Calculated properties

formula & system & theory & TS Ni···N distance (bond cleavage) [Å] & ν‡ (magnitude of the imaginary frequency, fixed slab) [1/cm] & net adsorbate charge at the transition state from Bader analysis [e] \\
\hline
the reaction Ni(CH3N(CH3)CH2C(CH3)O)(dmap)* → Ni(dmap)* + CH3N(CH3)CH2C(CH3)O* on Ni-terminated δ-Ni2Si(100) (axes b < a < c) & dmap: 1-dimethylamino-2-propoxide & rev-vdW-DF2 & 3.03 & 21 & -0.89 \\